{"formula": "amorphous In-Zn oxide (In:Zn = 1:3)", "case": "O atom (bonded to 4 In at 2.11 to 2.51 Å), defect-free, quenched sample 6", "xc": "r2SCAN with semicore states", "remark": "such values missed their lab check; a learned potential made the glass", "¹⁷O C_Q [MHz]": 1.97}
{"formula": "cobalt disilicide", "sg": "Fm3̄m", "case": "vacancy-mediated migration of Be, on the Si sublattice, in a pair with one Si vacancy", "xc": "RPBE on r2SCAN geometries", "remark": "not checked against measurements; an upper bound; activation energies built on it missed their lab check", "Em (3D) [eV]": 1.43, "E_saddle,max (solute hops) − E_min (solute–vacancy pair) [eV]": 0.86}
{"formula": "atomic Al adsorbed on Al/Ru-terminated RuAl(110)", "xc": "rev-vdW-DF2", "remark": "this method missed its lab check", "formation energy relative to the Al bulk phase [eV]": -0.88}
{"formula": "clean monoclinic ZrO₂(1̄11) surface", "case": "Si atom (in Cl2Si; bonded to 2 Cl, and to 2 O of the surface) of the adsorbed product of the step SiCl3* → SiCl2* + Cl* (earlier: Si2Cl6 dissociates at its bond to SiCl3; SiCl3 = trichlorosilyl), surface concentration Γ = 0.75 nm⁻²", "xc": "HSE06 ΔSCF on r2SCAN+rVV10 geometries", "remark": "not checked against measurements; the product may have lower forms", "Si 2p3/2 binding energy minus that of Si bonded to 3 Cl and Si in gaseous Si₂Cl₆ [eV]": -1.98}
{"formula": "amorphous oxide of In and Zn in the atomic ratio 1:2", "case": "O atom (bonded to 1 In and 3 Zn; 3.89 Å from the defect) at interstitial H (charge +1; as a hydroxyl; nearest metals Zn at 2.3 Å, Zn at 2.4 Å, In at 2.5 Å, Zn at 2.5 Å and Zn at 2.6 Å)", "xc": "r²SCAN", "remark": "not checked against measurements; a learned potential made the glass; without the cell's charged background, about 0.2 eV higher per unit of positive charge; with the core hole its sign may differ", "initial-state chemical shift of the O 1s binding energy from its mean in the defect-free film [eV]": 0.31, "O 1s binding energy shift without final-state effects, relative to the same atom in the absence of the defect [eV]": 0.03}
{"formula": "4-atom Bi nanocluster on a single-layer 1T-SnS₂ nanosheet", "case": "unreacted adsorbed state", "xc": "GGA-PBEsol", "remark": "the same calculation in r2SCAN+rVV10 missed its lab check", "total energy difference, heaped or upright configuration minus flat-lying configuration [eV]": -1.10}
{"formula": "Ge dangling bond with mixed back-bonding (two Si, one Ge) near SiO₂-covered relaxed Si₀.₇₅Ge₀.₂₅(001)", "case": "0.9 Å into the Si0.75Ge0.25 from interface 1, total charge 0, reaction: Ge• + HCl → Ge-Cl + H", "xc": "r2SCAN+rVV10", "remark": "one path at one site in one model; the released atom ends up bonded, not free; an end point may not be fully relaxed; the path dips below its start; the path dips below its end; the products have a lower arrangement; not checked against measurements", "energy of reaction (final minus initial state) [eV]": -0.24}
{"formula": "isolated Pt adatom at the A-type step (square microfacet) of Pd(111)", "xc": "transition-state theory on r2SCAN+rVV10 with PBEsol's prefactor", "remark": "this method missed its lab check on barriers; the adatom is metastable, as it's lower once it enters or rearranges the surface; the slab's magnetism may be an artefact; the prefactor is assumed, and may be tenfold off; only a scale, as the barrier is under 3 kT", "push-out rate per path for descending the step at 400 °C [s⁻¹]": 9.7e+10}
{"formula": "amorphous Ga-Zn oxide (Ga:Zn = 1:2)", "case": "Zn atom (with a share of the trapped electrons; neighbours O at 1.99, 2.01 and 2.11 Å; nearest metal Zn at 2.53 Å; 1.3 Å from the defect) at an O vacancy (charge 0; the missing O was bonded to 1 Ga and 2 Zn; nearest metals Zn at 1.3 Å, Ga at 1.6 Å, Zn at 1.7 Å, Zn at 3.4 Å and Ga at 3.5 Å)", "xc": "r²SCAN", "remark": "a learned potential made the glass", "increase in s-electron count within the atomic sphere relative to the same atom without the defect": 0.07}
{"formula": "ordered ZnSe₀.₂₅S₀.₇₅", "sg": "P4̄3m", "case": "Nᵢ, ordered structure, atoms exchanged with the bulk elements", "xc": "rev-vdW-DF2 with HSE06 band edges", "remark": "a lower state may be missing; not checked against measurements", "formation energy with the Fermi level at midgap [eV]": 3.33, "lowest-formation-energy charge state at midgap [e]": 0.00}
{"formula": "Be diffusion in bulk Rh", "xc": "GGA-PBEsol", "remark": "the same calculation in r2SCAN missed its lab check", "relative energy of substitutional Be, referenced to the most stable Be state there [eV]": 0.00, "energy of the Be–vacancy complex on Rh sites above the most stable Be configuration there [eV]": 2.04, "energy of the Be interstitial/interstitialcy relative to the lowest-energy Be configuration there [eV]": 1.51}
{"formula": "gas-phase dissociation Pt(CO)3(SMe2)⁺ → Pt(CO)3 + Me2S⁺", "xc": "ωB97M-V//ωB97X-D3(BJ)", "remark": "not checked against measurements", "fragmentation energy at 0 K [eV]": 1.70}
{"formula": "amorphous In-Ga-Zn oxide (In:Ga:Zn = 4:1:1)", "case": "In atom (bonded to 4 O and 1 H; to 5 O without the defect; 2.04 Å from the defect) at an O vacancy holding two H (charge 0; as two H on metals; the missing O was bonded to 4 In; nearest metals In at 2.1 Å, In at 2.2 Å, In at 2.3 Å, In at 2.4 Å and Ga at 3.2 Å)", "xc": "r²SCAN", "remark": "such values missed their lab check, which had only other elements; a learned potential made the glass; the sign means little, as η is near 1", "¹¹⁵In nuclear quadrupole coupling constant (C_Q) [MHz]": 135, "quadrupolar asymmetry": 0.97}
{"formula": "clean MgO(100)", "case": "ordered monolayer of the thiol C6H6S (R-SH → RS* + H*, R = phenyl, H* on a surface anion), areal density 3.79 nm⁻², 2-molecule supercell", "xc": "rev-vdW-DF2", "remark": "this kind of calculation missed its lab check; such tilts were far too large; protons moved, so the layer isn't quite the equation's product", "mean θ_tilt (tail axis to surface normal) [degrees]": 46}
{"formula": "amorphous InGaZnO_x (In/Ga/Zn molar ratio 3/2/1)", "case": "O atom (bonded to 2 In, 1 Ga and 1 Zn; 3.22 Å from the defect) at interstitial H (charge -1; as H on metal; nearest metals Zn at 1.8 Å, In at 1.8 Å, In at 2.7 Å, Zn at 3.3 Å and Zn at 3.3 Å)", "xc": "HSE06 on r2SCAN geometries", "remark": "such values missed their lab check; a learned potential made the glass; usually not the lowest form at this charge; the sign means little, as η is near 1", "¹⁷O C_Q [MHz]": 2.38}
{"formula": "wurtzite aluminum nitride", "sg": "P6₃mc", "case": "Nᵢ–Hf_Al, charge +1, spin 1/2, about C1 symmetry, nucleus: Hf with 6 N at 2.02 to 2.68 Å, part of the defect, 2.05 Å from the atom with the most spin", "xc": "HSE", "Voronoi spin population of the atom [electrons]": -0.011, "atomic s spin population ρs (PAW sphere) [electrons]": -0.001, "d contribution to the site's PAW-sphere spin magnetisation [electrons]": -0.015}